Q: What does a photovoltaic cell's simulation (drift-diffusion, with G0W0's gap and AMSET on r²SCAN's bands) give for GaSc2Sr2BaLiAs2O5 [I-4m2] (light: sun, lifetime: 1, gap: G0W0, bands: semilocal)?
A: The photovoltaic efficiency η in sunlight is 13.7 %, the V_oc under sunlight is 1.32 V, the J_sc/P_in under sunlight is 124 mA/W and the fill factor under solar illumination is 83 %.

Q: What does DFT (r2SCAN) give for Rh2BaSiS6 [C2/m]?
A: The mean atomic volume is 22.2 A^3/atom.

Task: estimate the r²SCAN+rVV10 result for Ni3GeS5 [P212121].
Answer: net magnetic moment μ 0.00 μ_B/atom

Task: estimate the r²SCAN+rVV10 result for Cu3PSe2S2 [Pmn21].
Answer: formation enthalpy -0.27 eV atom⁻¹

Task: estimate the DFT (r2SCAN) result for Fe4SrC3 [P4/mmm].
Answer: volumetric mass density 6.08 g/cm^3, energy relative to the most stable decomposition products 275 meV per atom, cohesive energy 5.20 eV atom⁻¹ and density of states at the Fermi energy 0.29 per eV per atom

Q: What does DFT (r2SCAN) give for BaAu2SiS4 [I222]?
A: The bulk modulus B_0 is 34 GPa.

Task: estimate the r²SCAN+rVV10 result for the (11-23) surface of Hg3AsS4Cl [P63mc].
Answer: surface energy σ 0.45 J m-2

Q: What does DFT (r2SCAN) give for W4Tc [I4/mmm]?
A: The calculated energy gap is 0.00 eV.

Task: estimate the r²SCAN+rVV10 result for ZnScPS [P3m1].
Answer: net magnetic moment μ 0.00 μ_B/atom

Task: estimate the DFT (r2SCAN) result for a (1 0 3) slab of AlIr4Fe2Mg [P4mm].
Answer: surface energy σ 2.59 J m-2

Q: What does r²SCAN+rVV10 give for a (3 1 0) slab of CNCl [Pmmn]?
A: The surface energy σ is 0.12 J m-2.

Task: estimate the DFT (r2SCAN) result for Cr3VB8 [R-3m].
Answer: site magnetic moment (max.) 0.81 μ_B, magnetization 0.00 T, absolute spin polarisation at the Fermi level 0.00 % and E(lowest non-FM order) − E(FM) -13 meV per magnetic atom

Q: What does r²SCAN+rVV10 give for Ba3SiO [Pnma]?
A: The mean atomic volume is 30.4 A^3/atom.

Task: estimate the diffusion Monte Carlo on cohesion (with LDA's fixed nodes, against r²SCAN+rVV10) result for C5HB2N2 [R-3m].
Answer: DMC correction to the cohesive energy -0.04 eV atom⁻¹

Task: estimate the DFT (r2SCAN) result for IrInO [P4/nmm] (remark: the magnetic order is undecided).
Answer: site magnetic moment (max.) 0.40 μ_B, magnetization 0.10 T, absolute spin polarisation at the Fermi level 8 % and E(lowest non-FM order) − E(FM) 0.0 meV per magnetic atom

Q: What does DFT (r2SCAN) give for CoNi4AsTe2 [R-3m]?
A: The shear modulus is 38 GPa and the tensile modulus is 102 GPa.

Task: estimate the DFT (r2SCAN) result for a (1 1 0) slab of Fe2Mo3C [P4132].
Answer: surface energy σ 2.69 J m-2

Experimentally, GeSe (orthorhombic, Pnma) has a band gap of 1.1 eV (indirect).
Q: What does hybrid DFT (HSE06) give for GeSe [P21/m]?
A: The calculated energy gap is 0.42 eV.

Task: estimate the DFT (r2SCAN) result for W2ZrB4 [Immm].
Answer: mean atomic volume 10.2 A^3/atom

Q: What does DFT (r2SCAN) give for W4YB [C2/m]?
A: The volumetric mass density is 14.01 g/cm^3, the energy relative to the most stable decomposition products is 60 meV per atom, the cohesive energy is 7.14 eV atom⁻¹ and the density of states at the Fermi energy is 0.45 per eV per atom.

Task: estimate the r²SCAN+rVV10 result for Sc2TeO6 [P42/mnm] (spin-paired calculation).
Answer: mean atomic volume 11.7 A^3/atom

Task: estimate the r²SCAN+DMFT at 600 K with a fixed double counting result for Tl2Pd6H [P4/mmm].
Answer: spectral weight on magnetic ions normalised to the total at the poorer edge of the DMFT energy gap, assigned 0 if there is no gap or a broad band sets it 0.00 %

Q: What does DFT (r2SCAN) give for Ag3MnNO3F6 [P1]?
A: The mean atomic volume is 13.3 A^3/atom.

Q: What does DFT (r2SCAN) give for Bi2YLiNaCs [Pmmn]?
A: The volumetric mass density is 5.09 g/cm^3 and the cohesive energy is 2.75 eV atom⁻¹.